formula	case	functional	remark	activation barrier from the adsorbed reactant [eV]
the reaction cyclo[CH2CH2CH2CHCH2CH2CHCH]* → cod* + H* on Ru(0001)	cod: 1,5-cyclooctadiene	RPBE//rev-vdW-DF2	-	0.65
CHCHCCHCH* → CHCHC* + C$_{2}$H$_{2}$* on Mo(110)	-	rev-vdW-DF2	this method missed its lab check	0.59